HISS predicts that a neutral Te-on-Ga antisite (site 1 of 2) in In5Ga3Te8 [I4/mmm] (32-atom cell) has an electronic DOS in a window of about ±0.4 eV centered on the Fermi energy of 0.323 states/eV per atom.

optPBE-vdW gives a neutral Sn vacancy (7-fold site) in Ni3Sn7 [Im-3m] (40-atom cell) (remark: doubtful) an electronic DOS in a window of about ±0.4 eV centered on the Fermi energy of 0.561 states/eV per atom.